Calculated properties

At the r2SCAN level, the (110) facet of La₃PdZn [C2/m] (slab thickness = 10.4 Å) shows a nearest-neighbor distance averaged over all atoms of 2.861 Å, a distance between the top and bottom atomic planes of the slab of 9.096 Å and a minimum nearest-neighbour distance of 2.469 Å.
At the r2SCAN level, the (110) surface of MgCu2In [Fm-3m] (6.6 Å film) shows a nearest-neighbor distance averaged over all atoms of 2.692 Å, a distance between the top and bottom atomic planes of the slab of 4.767 Å and a minimum nearest-neighbour distance of 2.647 Å.
According to PBEsol, the (001) facet of CrPd₃Au [C2/c] (slab thickness = 9.0 Å) (remark: not the ground state) has a nearest-neighbor distance averaged over all atoms of 2.696 Å, a distance between the top and bottom atomic planes of the slab of 6.942 Å and a minimum nearest-neighbour distance of 2.662 Å.
At the r2SCAN level, the (001) facet of perovskite manganese metatitanate (slab thickness = 10.2 Å) (remark: not the ground state) shows a nearest-neighbor distance averaged over all atoms of 1.922 Å, a distance between the top and bottom atomic planes of the slab of 9.410 Å and a minimum nearest-neighbour distance of 1.792 Å.
At the PBEsol level, a (110) film of MgNbCo2 (about 11 Å thick, with Ag for the outermost Mg) shows a nearest-neighbor distance averaged over all atoms of 2.491 Å, a geometric thickness (center to center of the outermost atoms) of 8.862 Å and a separation between a replacement atom and the closest atom in the rest of the thin film of 2.656 Å.
According to PBEsol, a (010)-cut slab of In₅P₄Sb (film thickness ~11 Å, {110}-oriented with respect to the parent cubic axes, N in place of the outermost P) has a nearest-neighbor distance averaged over all atoms of 2.351 Å, a geometric thickness (center to center of the outermost atoms) of 7.579 Å and a separation between a replacement atom and the closest atom in the rest of the thin film of 2.124 Å.
At the r2SCAN level, the (001) surface of rutile VO2 [P42/mnm] (4.2 Å film) shows a nearest-neighbor distance averaged over all atoms of 1.795 Å, a distance between the top and bottom atomic planes of the slab of 2.768 Å and a minimum nearest-neighbour distance of 1.781 Å.
According to PBEsol, the (112̄0) facet of Cr₄AuGeC₂ [P6̄m2] (slab thickness = 5.8 Å) has a nearest-neighbor distance averaged over all atoms of 2.069 Å, a distance between the top and bottom atomic planes of the slab of 4.366 Å and a minimum nearest-neighbour distance of 1.875 Å.
At the r2SCAN level, the (112̄0) facet of La₂PdAgGe₂ [P6̄m2] (slab thickness = 6.6 Å) shows a nearest-neighbor distance averaged over all atoms of 2.711 Å, a distance between the top and bottom atomic planes of the slab of 4.838 Å and a minimum nearest-neighbour distance of 2.505 Å.
According to PBEsol, the (010) facet of CsSnF₂Br [Cm] (slab thickness = 7.1 Å) has a nearest-neighbor distance averaged over all atoms of 2.335 Å, a distance between the top and bottom atomic planes of the slab of 6.008 Å and a minimum nearest-neighbour distance of 2.010 Å.
At the r2SCAN level, the (10-10) surface of Y2Fe3Al [P63/mmc] (8.9 Å film) shows a nearest-neighbor distance averaged over all atoms of 2.665 Å, a distance between the top and bottom atomic planes of the slab of 7.850 Å and a minimum nearest-neighbour distance of 2.382 Å.
According to r2SCAN, the (110) surface of TiVC [I41md] (6.4 Å film) has a nearest-neighbor distance averaged over all atoms of 1.998 Å, a distance between the top and bottom atomic planes of the slab of 4.581 Å and a minimum nearest-neighbour distance of 1.935 Å.
According to r2SCAN, the (110) facet of AuSn [P4/mmm] (slab thickness = 9.7 Å) has a nearest-neighbor distance averaged over all atoms of 2.964 Å, a distance between the top and bottom atomic planes of the slab of 7.376 Å and a minimum nearest-neighbour distance of 2.960 Å.
At the PBEsol level, a (110)-cut slab of Ir₂Co₂NiAl₅ (approximately 8 Å in thickness, {101}-oriented in the parent tetragonal frame, platinum in place of the outermost aluminum) shows a nearest-neighbor distance averaged over all atoms of 2.439 Å, a geometric thickness (center to center of the outermost atoms) of 7.380 Å and a separation between a replacement atom and the closest atom in the rest of the thin film of 2.420 Å.
According to r2SCAN+rVV10, a sheet of ZnMoO4 [C2/c] (1 layer) has a nearest-neighbor distance averaged over all atoms of 1.829 Å, a geometric thickness (center to center of the outermost atoms) of 4.437 Å, an a-axis lattice constant of 4.740 Å and a lattice parameter b of 4.804 Å.
According to r2SCAN, the (112̄0) facet of InScO₃ [R3m] (slab thickness = 6.8 Å) has a nearest-neighbor distance averaged over all atoms of 2.021 Å, a distance between the top and bottom atomic planes of the slab of 5.624 Å and a minimum nearest-neighbour distance of 1.950 Å.
At the HSE06 level, the (010) facet of InSb₂Se [P1̄] (slab thickness = 7.0 Å) shows a nearest-neighbor distance averaged over all atoms of 2.743 Å, a distance between the top and bottom atomic planes of the slab of 4.981 Å and a minimum nearest-neighbour distance of 2.668 Å.
According to r2SCAN, the (101̄0) facet of Mg₃PdAl₃Ge₂ [P6̄2m] (slab thickness = 5.8 Å) has a nearest-neighbor distance averaged over all atoms of 2.621 Å, a distance between the top and bottom atomic planes of the slab of 4.384 Å and a minimum nearest-neighbour distance of 2.542 Å.
According to r2SCAN, the (0001) surface of Au3Cu3Ga [P63/m] (9.0 Å film) has a nearest-neighbor distance averaged over all atoms of 2.599 Å, a distance between the top and bottom atomic planes of the slab of 6.989 Å and a minimum nearest-neighbour distance of 2.554 Å.
At the r2SCAN level, the (11-20) surface of Hf4BiAsP2 [P-6m2] (5.6 Å film) shows a nearest-neighbor distance averaged over all atoms of 2.538 Å, a distance between the top and bottom atomic planes of the slab of 4.799 Å and a minimum nearest-neighbour distance of 2.425 Å.
According to PBEsol, a (110)-cut slab of Ni₂CuSb (ca. 10 Å thick, outermost copper exchanged for zinc) has a nearest-neighbor distance averaged over all atoms of 2.511 Å, a geometric thickness (center to center of the outermost atoms) of 8.873 Å and a separation between a replacement atom and the closest atom in the rest of the thin film of 2.574 Å.
According to r2SCAN, the (100) surface of CaMgBi [I4/mmm] (9.0 Å film) has a nearest-neighbor distance averaged over all atoms of 3.127 Å, a distance between the top and bottom atomic planes of the slab of 7.036 Å and a minimum nearest-neighbour distance of 3.040 Å.
According to r2SCAN, the (001) facet of NbMn₄P₂ [P4₂/mnm] (slab thickness = 9.0 Å) has a nearest-neighbor distance averaged over all atoms of 2.231 Å, a distance between the top and bottom atomic planes of the slab of 7.464 Å and a minimum nearest-neighbour distance of 2.024 Å.
According to r2SCAN, the (100) facet of YRu₂CP [Cmcm] (slab thickness = 3.7 Å) has a nearest-neighbor distance averaged over all atoms of 2.082 Å, a distance between the top and bottom atomic planes of the slab of 2.374 Å and a minimum nearest-neighbour distance of 1.840 Å.